Computed values

Ti at the Σ11 (113)[1-10] symmetric tilt grain boundary in fcc Ir, substituting for Ir, 2.72 solute atoms per nm² by DFT (r2SCAN) (remark: the solute's site lies off the boundary plane) → shortest Ti-Ir distance 2.66 Å, Bader charge of the Ti solute 1.62 e, expansion normal to the boundary, relative to the clean one 0.01 Å